A neutral V(Cd) center in a sheet of CdI2 (36-atom host supercell) was studied in PBEsol (remark: doubtful: the moment doesn't fit the electron count, so bands are partly filled on this k-mesh), where its computed widest gap near the Fermi level equals 2.388 eV and its computed gap between filled and empty levels equals 0.000 eV.
Within PBEsol, a neutral V(P) center in In2PBi (#122) (relative to the pure elements, supercell of 32 atoms) (remark: doubtful) is found to have a defect formation energy of 1.79 eV.
MgIn2Te4 (#40) was studied in PBEsol, where its energy of formation equals -0.42 eV per atom.
Within MS0, a (001) slab of Sr3Rh4Zn2 (thickness ≈ 8 Å, indices referred to the ordered cell, Ir substituted for the outermost Rh) is found to have a net moment of 0.20 μB per atom.
An Al(Fe) center in Cu3FeSe4 (#215) (1/4 substitution) was studied in PBEsol, where its lattice constant a equals 5.438 Å, its mean distance from the doped site to its 4 nearest neighbours equals 2.487 Å and its change in volume per atom equals -0.043 %.
Within PET-MAD-S 1.6 (machine-learned potential), TaMoSi (#62) is found to have a volume of 15.4 Å³ per atom.
Within SCAN+rVV10, CsRb2Ag3Bi2 (R-3m) is found to have a volume of 34.6 Å³ per atom.
Within HSE06, W2Cr2CN3 (#187) is found to have a density of states within about 0.4 eV of the Fermi level of 0.427 states/eV per atom.
A neutral V(Mo) center (next to 4 Mo and 4 W) in W2Mo5 (#139) (35-atom cell, W-rich growth conditions) was studied in HSE06 (remark: doubtful: it includes the strain energy of another functional's geometry), where its defect formation energy equals 3.96 eV.
A Sb(Se) center in NaAlSe2 (#15) (1/16 substitution) was studied in PBEsol+D3(BJ), where its net spin moment of the cell equals 1 μB and its largest spin moment on one atom equals 0.251 μB.
Within optPBE-vdW, YbFe2 (P63/mmc) (remark: 4f moments left out) is found to have a net moment of 1.01 μB per atom.
A neutral Nb(Sb) center in GeNb2SiSb2 (#115) (24-atom host supercell) was studied in AM05, where its density of states within about 0.4 eV of the Fermi level equals 0.343 states/eV per atom.
TiCoSn (#194) was studied in LDA, where its density of states within about 0.2 eV of the Fermi level equals 0.876 states/eV per atom.
Within rMS-RPBEl, a Te(Sb) center (site 2 of 3) in Ga3AlAsSb3 (#1) (1/12 substitution) (remark: doubtful: it includes the strain energy of another functional's geometry) is found to have a substitution energy of 0.15 eV.
Within HSE06, Pd substituting for Rh in ScRhCuAl (F-43m) (1 in 8) is found to have a density of states within about 0.4 eV of the Fermi level of 0.423 states/eV per atom.
Zn substituting for Mo in β-MoB2 (R-3m) (1 in 8) was studied in LDA (remark: doubtful: it includes the strain energy of another functional's geometry), where its substitution energy equals 3.00 eV.
Within HSE06, a (110) film of MoIr (about 10 Å thick ({100} on the underlying cubic axes), with Cu for the outermost Ir) is found to have a work function of 3.90 eV.
Ti5N (#15) was studied in PBEsol, where its volume equals 14.6 Å³ per atom.
Within HSE06, a Ba(La) center in Na2LaO6I (#148) (1/7 substitution) (remark: doubtful: the k-mesh, or the interpolation on it, may be too coarse) is found to have a computed widest gap near the Fermi level of 4.303 eV.
A neutral F interstitial in Ga5AlN6 (Pmm2) (48-atom cell) was studied in HSE06, where its computed widest gap near the Fermi level equals 3.235 eV and its computed gap between filled and empty levels equals 0.000 eV.
Within HSE06, Ca4YSe5 (I4/m) (remark: doubtful: it includes the strain energy of another functional's geometry) is found to have an energy of formation of -2.14 eV per atom.
A sheet of GeSbTe (Pnna) (1 layer) was studied in HSE06+D3(BJ), where its computed smallest direct gap equals 1.992 eV and its hole mass (harmonic mean over directions) equals 0.649 m_e.
ZnCdSi2As4 (#82) was studied in PBEsol (remark: doubtful), where its mean electronic relative permittivity equals 13.73 and its long-wavelength refractive index (mean over directions) equals 3.705.
Within r²SCAN, a neutral Rh(Ir) center in Ir2RhGa4 (#139) (relative to the pure elements, supercell of 28 atoms) is found to have a defect formation energy of -0.54 eV.